hafnium carbide (Fm-3m), Ti dissolved, rich limits from the elemental reference phases or the onset of spontaneous vacancy formation, neglecting secondary compound phases; RPBE on r2SCAN geometries (remark: not checked against measurements); equilibrium activation energy of diffusion as an interstitial, from its most stable site (Hf-rich) 9.04 eV; equilibrium activation energy of diffusion as an interstitial, from its most stable site (C-rich) 10.16 eV